DFT results

isolated Mo adatom on 1 ML pseudomorphic Ag/Mo(110) by RPBE (remark: the same calculation in r2SCAN+rVV10 missed its lab check on metal adatoms; the clean slab's structure differs between functionals; the added element's arrangement is assumed) => E$_{ads}$ (vs. isolated atom, negative = bound) -1.659 eV
alpha-GaN, Y substituting for Ga, electrically neutral by DFT-PBEsol (remark: from a small supercell, whose images affect the defect strongly) => Y-N bond length (3 nearest N atoms) 2.16 angstrom, force constant k of the Y–N stretch (3 nearest N atoms) 11.2 eV/Å², Y–N distance (4th nearest N atom) 2.19 angstrom, bond-stretching force constant k between Y and its 4th closest N atom 9.6 eV/Å²
Si2N2O (Cmc21), B on Si's site next to interstitial H, charge -1, spin 1/2, about C1 symmetry, nucleus: O with 1 B at 1.48 Å and 1 Si at 1.60 Å, 2.29 Å from the atom with the most spin by PBEsol on HSE06 geometries (remark: this charge is never the stable one) => ¹⁷O hyperfine coupling (A$_{xx}$ + A$_{yy}$ + A$_{zz}$)/3 -20.4 MHz, ¹⁷O anisotropic hfi parameter (A∥ − a)/2 -7.80 MHz, ¹⁷O nuclear quadrupole coupling e²Qq/h -6.19 MHz, atomic spin population (Voronoi partitioning) 0.044 electrons
InGaZnO$_4$ (amorphous, low density, 5.53 g/cm³), O atom (bonded to 3 In and 1 Zn; 2.37 Å from the defect) at an O vacancy holding one H (charge +1; as H on metal; the missing O was bonded to 3 In and 1 Ga; nearest metals Ga at 1.9 Å, In at 2.3 Å, In at 2.4 Å, In at 2.5 Å and In at 3.0 Å) by LAK on r²SCAN geometries (remark: such values missed their lab check; a learned potential made the glass) => ¹⁷O NMR quadrupolar coupling parameter C_Q -1.53 MHz
amorphous oxide of In and Zn in the atomic ratio 1:1, O atom (neighbours Zn at 1.97 Å (which has 3 O), In at 2.24 Å (5 O), In at 2.28 Å (6 O), In at 2.31 Å (5 O); 2.75 Å from the defect) at an O vacancy holding one H (charge +1; as H on metal; the missing O was bonded to 2 In and 1 Zn; nearest metals Zn at 1.9 Å, In at 1.9 Å, In at 2.1 Å, Zn at 3.4 Å and Zn at 3.5 Å) by DFT (r2SCAN) (remark: such values missed their lab check; a learned potential made the glass) => ¹⁷O NMR quadrupolar coupling parameter C_Q 4.65 MHz, asymmetry η$_Q$ of the quadrupole coupling tensor 0.32
amorphous SiO2 with 4.1 OH per nm², Cl atom (in Cl2HOSi; bonded to Si; one of 2 alike) of the adsorbed product of the step O-SiCl3* + H2O → O-SiCl2(OH)* + HCl (earlier: SiCl4 binds at O-H and loses Cl as HCl), coverage 0.69 per nm² by r²SCAN+rVV10 (remark: one small patch, and a learned potential made the glass; the surface is metastable, as it has a lower form; the product may have lower forms) => r(Cl-Si) 2.02 angstrom, vertical position with respect to the top non-H surface atom prior to adsorption 2.5 angstrom
gaseous RuH2(PF3)4, 10 Pa in 100 Pa of N2 by unimolecular rate theory on CCSD(T)//PBE0-D3(BJ) (remark: the same calculation in ωB97M-V missed its lab check on main-group rates) => log10 of an upper bound on the total one-step unimolecular decomposition rate in s⁻¹ at 100 °C -6.4, log10 of an upper bound on the total one-step unimolecular decomposition rate in s⁻¹ at 200 °C -1.5, log10 of an upper bound on the total one-step unimolecular decomposition rate in s⁻¹ at 300 °C 1.9, log10 of an upper bound on the total one-step unimolecular decomposition rate in s⁻¹ at 400 °C 4.4, temperature at which the maximum estimate of the total one-step unimolecular dissociation rate reaches 0.01 s⁻¹ 185 °C
the gas-phase dissociative ionization e⁻ + Ru(allyl)I(CO)2 → RuI(CO)2 + allyl⁺ + 2 e⁻ by B2GP-PLYP-D3(BJ)//ωB97X-D3(BJ) (remark: not checked against measurements) => minimum energy thermochemically required for the reaction at 0 K 10.68 eV
V_O with 2 added H near the a-Al$_2$O$_3$/a-In$_3$GaZn$_2$O$_8$ interface, 5.2 Å deep in a-Al$_2$O$_3$, measured from interface 1 by DFT (r2SCAN) (remark: one site in one model; not checked against measurements) => E$_b$ relative to 2 free H atoms (positive if bound), at fixed charge q = +1 4.05 eV, E$_b$ relative to 2 free H atoms (positive if bound), at fixed charge q = 0 5.73 eV
wurtzite Al$_{0.67}$Sc$_{0.33}$N containing 16.7 at.% boron relative to total cations, (0001)-oriented film at 0% biaxial strain, single Al$_{24}$Sc$_{16}$B$_8$N$_{48}$ special quasirandom structure by DFT (LDA) (remark: the same calculation in r2SCAN+rVV10 missed its lab check) => thickness-extensional coupling factor squared, k_t² 22.1 %
bond scission in a free Zr(OH)$_2$ molecule to form Zr(OH) and OH by B2GP-PLYP-D3(BJ)//ωB97X-D3(BJ) (remark: not checked against measurements; a ground state's spin is unsure; spin-contaminated) => bond cleavage energy at 0 K 5.47 eV
isolated Sr⁰–Nb⁰ atom pair, collision: head-on, energy: CM frame, electronic state: lowest found by scalar-relativistic PBE0 (remark: not checked against measurements) => turning-point distance for a collision energy of 1000 eV 0.647 angstrom, turning-point distance for a collision energy of 3000 eV 0.4637 angstrom
2H-AlN, Pt substituting for Al, most stable configuration of each charge state by DFT (r2SCAN) (remark: not checked against measurements) => trap level E$_t$ − E$_v$ (+/0) 1.18 eV, linear pressure coefficient of ε(+1/0) − E$_{VBM}$ 11 meV/GPa, shift per unit pressure of the (+1/0) trap depth measured from the conduction band edge, E$_C$ − E$_T$ 31 meV/GPa
otherwise H-terminated 4H-SiC(000$\bar{1}$) with bilayer steps, reaction C2H2(g) → C2H2* (addition to dangling bonds; one C atom bonds to the bare site) at a bare Si atom at a step's edge, adjacent Si-H group, surface supercell of 2.62 nm² by RPBE//r²SCAN+rVV10 (remark: not checked against measurements) => pre-reaction adsorption energy, negative when bound 0.04 eV, ΔE$_{rxn}$ from the separated reactants to the product -0.57 eV
SiH3N(CH3)2 adsorbed on Si-terminated NiSi2(111) by optB88-vdW//rev-vdW-DF2 (remark: the same calculation in rev-vdW-DF2 missed its lab check) => adsorbate binding energy (negative = attractive) -0.97 eV, ΔE$_{form}$ (ref. CH$_4$(g), NH$_3$(g), SiH$_4$(g), H$_2$(g)) 0.61 eV
C (#227), pure shear stress on the (110) plane in the [001] direction by DFT (r2SCAN) => stiffness of the softest long-wavelength acoustic mode at a shear strain of 17.5% 239.0 GPa